{"formula": "alpha-quartz SiO2", "case": "pair made of Al substituting for Si and F in an interstitial position (Al(Si)–F(i)), total spin moment of 1 μB in the -1 charge state and 0 μB in the -2 charge state", "xc": "HISS", "remark": "it has rearranged away from the named sites; the pair isn't bound at some charges; such barriers missed their lab check, and real ones can be far lower", "classical electron capture barrier at charge -1 from the configuration coordinate diagram [eV]": 0.73, "Marcus barrier for electron capture in charge state -1 [eV]": 1.06, "Marcus-theory energy barrier to hole capture, initial charge -2 [eV]": 0.63}
{"formula": "3C-SiC", "sg": "F-43m", "case": "Si self-interstitial (Si(i)), 3C host, spin-1 defect in charge state +2, symmetry close to C_3v", "xc": "DD-PBE0 on HSE06 geometries", "remark": "such values missed their lab check; the ground state is unsure; the cell is far too small for this state; not corrected for spin contamination; values under 150 MHz may be the supercell's", "D_SS [MHz]": 6, "magnitude of the spin-spin contribution to the fine-structure parameter E [MHz]": 0.00}
{"formula": "β-Si3N4(0001) (NH2: 6.0/nm², NH: 6.0/nm²)", "case": "reaction N-H* + SnMe4 → N-SnMe3* + CH4 (first ligand exchange), 1.50 nm² supercell", "xc": "RPBE//r2SCAN+rVV10", "remark": "not checked against measurements", "adsorption energy E_ads of the reactant (negative = exothermic) [eV]": 0.30, "E(separated products) − E(separated reactants) [eV]": 0.01, "relative energy of the adsorbed product state before desorption (separated reactants = 0) [eV]": 0.15, "desorption energy E_des of the gaseous product [eV]": -0.15}
{"formula": "w-AlN", "case": "pair made of Ca substituting for Al and Ge substituting for Al (Ca(Al)–Ge(Al)), charge 0, atom: Ge with 4 N at 1.81 to 1.89 Å, part of the defect", "xc": "r2SCAN ΔSCF", "remark": "such values missed their lab check", "Ge 2p core-level binding energy shift relative to substitutional Ge on the Al site in charge state +1 [eV]": -0.63, "initial-state contribution to the Ge 2p core-level shift relative to substitutional Ge on the Al site in charge state +1 [eV]": -0.63, "final-state component of the Ge 2p CLS (vs. Ge_Al with q = +1) [eV]": 0.00}
{"formula": "alpha-Al2O3", "sg": "R-3c", "case": "pair made of Ge substituting for Al and N substituting for O (Ge(Al)–N(O)), charge -1, spin 1/2, about C1 symmetry, nucleus: O with 3 Al at 1.79 to 1.91 Å, 2.39 Å from the atom with the most spin", "xc": "HSE06 hybrid DFT", "remark": "this charge is never the stable one", "¹⁷O A-tensor eigenvalue of smallest magnitude [MHz]": -68.8, "¹⁷O HFC principal value A_ii (second largest in magnitude) [MHz]": -68.8, "¹⁷O principal hyperfine coupling constant (largest in magnitude) [MHz]": -111, "A_iso^core(¹⁷O) [MHz]": 10.4}
{"formula": "HfO2(-111) (monoclinic, hydroxylated, terminal OH 2.3/nm², bridging OH 2.3/nm²)", "case": "band of the umbrella of CH3 bonded to In (2 modes per cell) at the reacting site after the step O-H* + InMe3 → O-InMe2* + CH4, cell area 1.3 nm²", "xc": "DFT (PBEsol)", "remark": "not checked against measurements; another conformer than in r2SCAN+rVV10; noisy force constants; the product may have lower forms; rough, from few k-points", "I_IR per cell (in-plane, x + y) [km/mol]": 0.1}
{"formula": "an N dangling bond (backed by two Ga and one Al) with added F near the interface of Si3N4 on the polar faces of Al0.25Ga0.75N", "case": "1.1 Å into the Al0.25Ga0.75N from interface 2, the N face, (000-1), of Al0.25Ga0.75N against Si3N4", "xc": "HSE06 hybrid DFT", "remark": "one site in one model; one charge is only metastable; a lower structure may be missing; a nearby site is lower; a lower state of another sort isn't counted; involves a charge at which the stack's own anions bond to each other; the carrier is trapped on other atoms nearby; this method missed its lab check", "Fermi level position above the Al0.25Ga0.75N VBM where the stable charge state changes between +3 and +2 [eV]": -0.80}
{"formula": "amorphous Si2N2O with 1.7 NH2, 3.4 OH and 3.4 NH per nm²", "case": "reaction NH2* + H2S → SH* + NH3 (surface group's replacement), 1.18 nm² supercell", "xc": "transition-state theory on HSE06-D3(BJ)//r2SCAN+rVV10", "remark": "not checked against measurements; a higher saddle may lie on the way; its edge-sharing tetrahedra may be unusually reactive; one patch of a glass that a learned potential made", "log10(k_f/s⁻¹) at 300 °C starting from the adsorbed pre-reaction complex": 6.0, "log10(k_f/s⁻¹) at 400 °C starting from the adsorbed pre-reaction complex": 6.7}
{"formula": "Sr single atom + V_Se(top) + V_Se(bottom), nearest pair, in free-standing 1T-HfSe2 monolayer", "xc": "rev-vdW-DF2 on r2SCAN+rVV10 geometries", "remark": "not checked against measurements; the empty opening is metastable", "energy barrier for passing through the monolayer from the landing site [eV]": 1.43, "through-plane migration barrier across the sheet from the deepest site [eV]": 1.40}
{"formula": "zincblende InP", "sg": "F-43m", "case": "pair made of a P-on-In antisite defect and a P-on-In antisite defect (P(In)–P(In)), net charge +2 e", "xc": "r2SCAN meta-GGA", "P Bader charge (one atom, 4.4 Å from the defect center) [e]": -0.57, "In Bader charge (one atom, 4.6 Å from the defect center) [e]": 0.82, "average net Bader charge of 2 indium atoms at a distance of 5.4 Å from the defect centre [e]": 0.82, "average net Bader charge of 2 indium atoms at a distance of 5.5 Å from the defect centre [e]": 0.82}
{"formula": "bare Ni(111)", "case": "ordered monolayer of the phosphonic acid C8H19O3P (R-PO(OH)2 → RPO3H* + ½ H2, R = octyl), 3.21 molecules per nm², 1 per cell", "xc": "r2SCAN+rVV10 on rev-vdW-DF2 geometries", "remark": "not checked against measurements", "reaction energy per molecule relative to the uncoated surface and gas-phase molecules (negative = favorable) [eV]": -2.41, "bare-surface work function Φ_0 [eV]": 5.02}
{"formula": "reaction NH2OH + SiH(SiH3)(OSiH3)2 → SiH(ONH2)(OSiH3)2 + SiH4 in aqueous solution", "case": "1 mol dm⁻³ in pure water, undissociated forms, no explicit solvent", "xc": "PBE0-D3(BJ)/SMD//B3LYP-D4", "remark": "checked against only a few measurements", "reaction Gibbs energy Δ_rG at 25 °C [kJ/mol]": -97.2}
{"formula": "hexagonal La2O3", "sg": "P-3m1", "case": "pair made of Ge substituting for La and Si substituting for La (Ge(La)–Si(La)), charge -1, spin 1/2, about C1 symmetry, nucleus: La with 7 O at 2.39 to 2.88 Å, 3.48 Å from the atom with the most spin", "xc": "DD-PBE0 on HSE06 geometries", "remark": "this charge is never the stable one; the isotropic part lacks core polarization", "A_iso(¹³⁹La) [MHz]": 62.7, "anisotropic ¹³⁹La hyperfine coupling constant b (A∥ = a + 2b) [MHz]": 12.8}
{"formula": "clean Rh(111)", "case": "C atom (in C8H13Pt; bonded to 3 H and C) of the adsorbed product of the step Pt(MeCp)Me3 → Pt(MeCp)Me2* + Me*, coverage = 1.01/nm2", "xc": "PBEsol ΔSCF on r2SCAN+rVV10 geometries", "remark": "its lab check passed, but had no case like this; the product may have lower forms", "E_B(C 1s) (E_F = 0, calibrated to one experimental line) [eV]": 284.36}
{"formula": "aqueous-phase Si–N bond breaking by HCl in silicon nitride modeled by the Si(NHSiH3)2F-NHSiH3 cluster", "case": "3 extra explicit H2O, [preassociated etchant] = 1 M, associative mechanism", "xc": "LC-ωPBE-D3(BJ)/SMD//B3LYP-D4", "remark": "this method missed its lab check; the change with temperature is unreliable; ωB97M-V's Si-N barriers are far below those from measured etch rates", "log10(k_Eyring/s⁻¹) per bond at 80 °C with 1 mol/L pre-associated etchant": 3.7}
{"formula": "NiSi", "sg": "Pnma", "case": "randomly distributed substitutional V on Ni sites, 6% of Ni sites or 3.1 defects per 100 total sites, initial magnetic moments parallel", "xc": "LDA on PBEsol geometries", "average magnitude of the atomic magnetic moments [Bohr magnetons]": 0.00, "largest local magnetic moment magnitude [Bohr magnetons]": 0.00}
{"formula": "elementary step *SiI2N(CH3)2 → *SiIN(CH3)2 + *I on the Si/Ti-terminated (131) facet of TiSi2 (C54 structure, a < b < c)", "xc": "rev-vdW-DF2", "remark": "this method missed its lab check; an adsorbate has partly split; no saddle was found on the path", "barrier along the proposed path, relative to the adsorbed reactant [eV]": 0.00}
{"formula": "Si at the Σ5 (210)[001] symmetric tilt grain boundary in bcc W", "case": "substituting for W, 1.11 solute atoms per nm²", "xc": "LAK + Landauer transport", "remark": "the same calculation in r2SCAN missed its lab check on pure metals' clean boundaries; the functionals differ widely on the added resistance; may not be converged", "impurity-induced excess boundary resistance (resistance × area) [fΩ m²]": 0.14, "specific resistance [fΩ m²]": 1.73, "⟨R⟩, average electron reflection probability [%]": 56.4, "area-normalized Landauer conductance [×10¹⁵ S/m²]": 0.3257}
{"formula": "breaking of the Si-O bond of Si(NH2)2(OH)-OSiH3 by a pair of HF in water (silicon oxynitride cluster model)", "case": "3 extra explicit H2O, [preassociated etchant] = 1 M, associative mechanism", "xc": "LC-ωPBE-D3(BJ)/SMD//B3LYP-D4", "remark": "this method missed its lab check", "ΔG(INT3, adduct) vs. separated reactants at 25 °C [kJ/mol]": -80.6, "Gibbs free energy of the fourth transition state (H transfer) relative to the separated reactants at 25 °C [kJ/mol]": -53.2, "free energy of the adduct INT4 relative to the isolated reactants at 25 °C [kJ/mol]": -62.1, "Gibbs free energy of the fifth transition state (Si–O bond cleavage) relative to the separated reactants at 25 °C [kJ/mol]": -43.8, "relative Gibbs energy of the post-reaction complex (25 °C, separated reactants as zero) [kJ/mol]": -102.8}
{"formula": "intermediate of the gas-phase oxidative addition MoHCp(CO)2 + CH4 → MoH2(CH3)Cp(CO)2", "case": "off-path singlet with both the original and the newly formed bonds", "xc": "ωB97M-V//ωB97X-D3(BJ)", "remark": "not checked against measurements", "ΔH(298 K) relative to separated reactants [kJ/mol]": -41.8}
{"formula": "clean Al(111)", "case": "ordered monolayer of the alcohol C4H10O (R-OH → RO* + ½ H2, R = butyl), 2-molecule cell, 4.15 molecules/nm²", "xc": "rev-vdW-DF2", "remark": "this kind of calculation missed its lab check; such tilts were far too large", "tail tilt ⟨θ⟩ from the surface normal [degrees]": 36}
{"formula": "bilayer of HfSSe (S-Hf-Se from the bottom) sliding from AbC AbC to AbC BcA stacking", "case": "sites labeled bottom to top, uppercase for anions and lowercase for cations", "xc": "DFT-LDA", "remark": "not checked against measurements; the LDA lacks long-range dispersion", "layer–layer binding energy E_b in the AbC AbC stacking [meV/Å^2]": 12.94}
{"formula": "ZrCp(NMe2)3 adsorbed on bare TiN(111), ending in Ti", "case": "coverage 0.68 per nm², intact", "xc": "r2SCAN+rVV10", "remark": "the slab's magnetism is unchecked; the slab's magnetism is probably much exaggerated; at best metastable, as a reacted form is lower in r2SCAN+rVV10", "deformation energy of the surface [eV]": 0.16, "molecular deformation energy on adsorption [eV]": 2.28, "interaction energy of the deformed adsorbate and surface [eV]": -5.88, "nonlocal correlation contribution to the adsorption energy (dispersion) [eV]": -1.26}
{"formula": "CH3CH2CH2CH on the Mo/Si-terminated (110) surface of tetragonal MoSi2", "xc": "r2SCAN+rVV10//rev-vdW-DF2", "remark": "the same calculation in rev-vdW-DF2 missed its lab check", "formation energy ΔE_f with respect to gaseous CH4 and H2 [eV]": 2.38}